DFT results

- Mg₂NbO₃ in P3̄m1, no. 164: GGA-PBEsol ΔH_f -2.44 eV atom⁻¹